Calculated properties

| crystal | space group | method | result |
|---|---|---|---|
| Pt2TiSi | Cmcm, no. 63 | r²SCAN | imaginary part of the dielectric constant due to interband transitions at 0.5 eV 17; imaginary part of the dielectric constant due to interband transitions at 0.75 eV 21; imaginary part of the dielectric constant due to interband transitions at 1 eV 18; imaginary part of the dielectric constant due to interband transitions at 1.25 eV 25; imaginary part of the dielectric constant due to interband transitions at 1.5 eV 30; imaginary part of the dielectric constant due to interband transitions at 2 eV 27 |
| LaPdGa | Pnma, no. 62 | r²SCAN | imaginary part of the dielectric constant due to interband transitions at 0.5 eV 67; imaginary part of the dielectric constant due to interband transitions at 0.75 eV 69; imaginary part of the dielectric constant due to interband transitions at 1 eV 48; imaginary part of the dielectric constant due to interband transitions at 1.25 eV 36; imaginary part of the dielectric constant due to interband transitions at 1.5 eV 22; imaginary part of the dielectric constant due to interband transitions at 2 eV 16 |
| BaRhN | P4_2/mmc, no. 131 | r²SCAN | imaginary part of the dielectric constant due to interband transitions at 3 eV 6.8; imaginary part of the dielectric constant due to interband transitions at 5 eV 3.7 |
| ZnGa4Al4 | I4/mmm | r²SCAN | imaginary part of the dielectric constant due to interband transitions at 0.5 eV 208; imaginary part of the dielectric constant due to interband transitions at 0.75 eV 98; imaginary part of the dielectric constant due to interband transitions at 1 eV 57; imaginary part of the dielectric constant due to interband transitions at 1.25 eV 53; imaginary part of the dielectric constant due to interband transitions at 1.5 eV 44; imaginary part of the dielectric constant due to interband transitions at 2 eV 19 |
| Mg3Pt5 | Cmmm, no. 65 | r²SCAN | imaginary part of the dielectric constant due to interband transitions at 0.5 eV 66; imaginary part of the dielectric constant due to interband transitions at 0.75 eV 62; imaginary part of the dielectric constant due to interband transitions at 1 eV 48; imaginary part of the dielectric constant due to interband transitions at 1.25 eV 32; imaginary part of the dielectric constant due to interband transitions at 1.5 eV 23; imaginary part of the dielectric constant due to interband transitions at 2 eV 20 |
| Y4SiAsTe2 | P2/m, no. 10 | r²SCAN+rVV10 | imaginary part of the dielectric constant due to interband transitions at 0.5 eV 0.83; imaginary part of the dielectric constant due to interband transitions at 0.75 eV 0.28; imaginary part of the dielectric constant due to interband transitions at 1 eV 0.48; imaginary part of the dielectric constant due to interband transitions at 1.25 eV 2.4; imaginary part of the dielectric constant due to interband transitions at 1.5 eV 6.7; imaginary part of the dielectric constant due to interband transitions at 2 eV 9.0 |
| SbTe3 | Pmmm, no. 47 | r²SCAN+rVV10 | imaginary part of the dielectric constant due to interband transitions at 3 eV 2.7; imaginary part of the dielectric constant due to interband transitions at 5 eV 0.78 |
| Rh8Pt | I4/mmm, no. 139 | r²SCAN | imaginary part of the dielectric constant due to interband transitions at 0.5 eV 102; imaginary part of the dielectric constant due to interband transitions at 0.75 eV 69; imaginary part of the dielectric constant due to interband transitions at 1 eV 60; imaginary part of the dielectric constant due to interband transitions at 1.25 eV 53; imaginary part of the dielectric constant due to interband transitions at 1.5 eV 45; imaginary part of the dielectric constant due to interband transitions at 2 eV 30 |
| TbMnSi | P4/nmm | r²SCAN | imaginary part of the dielectric constant due to interband transitions at 0.5 eV 27; imaginary part of the dielectric constant due to interband transitions at 0.75 eV 24; imaginary part of the dielectric constant due to interband transitions at 1 eV 26; imaginary part of the dielectric constant due to interband transitions at 1.25 eV 23; imaginary part of the dielectric constant due to interband transitions at 1.5 eV 20; imaginary part of the dielectric constant due to interband transitions at 2 eV 20 |
| LaZnGa4 | P6/mmm | r²SCAN | imaginary part of the dielectric constant due to interband transitions at 3 eV 14; imaginary part of the dielectric constant due to interband transitions at 5 eV 8.5 |
| Zr4Co3Al16 | P4/mmm, no. 123 | r²SCAN | imaginary part of the dielectric constant due to interband transitions at 3 eV 16; imaginary part of the dielectric constant due to interband transitions at 5 eV 14 |
| ScCoIn | Cmcm | r²SCAN | imaginary part of the dielectric constant due to interband transitions at 0.5 eV 42; imaginary part of the dielectric constant due to interband transitions at 0.75 eV 32; imaginary part of the dielectric constant due to interband transitions at 1 eV 26; imaginary part of the dielectric constant due to interband transitions at 1.25 eV 19; imaginary part of the dielectric constant due to interband transitions at 1.5 eV 16; imaginary part of the dielectric constant due to interband transitions at 2 eV 15 |
| TaNb5Pt2 | P-4m2, no. 115 | r²SCAN | imaginary part of the dielectric constant due to interband transitions at 3 eV 18; imaginary part of the dielectric constant due to interband transitions at 5 eV 11 |
| VW5Cr4 | P4/mmm, no. 123 | r²SCAN | imaginary part of the dielectric constant due to interband transitions at 3 eV 26; imaginary part of the dielectric constant due to interband transitions at 5 eV 24 |
| Pd3Pt2Cu3 | Immm | r²SCAN | imaginary part of the dielectric constant due to interband transitions at 3 eV 11; imaginary part of the dielectric constant due to interband transitions at 5 eV 5.0 |
| LaNi4Ga | Cmmm, no. 65 | r²SCAN | imaginary part of the dielectric constant due to interband transitions at 3 eV 11; imaginary part of the dielectric constant due to interband transitions at 5 eV 7.0 |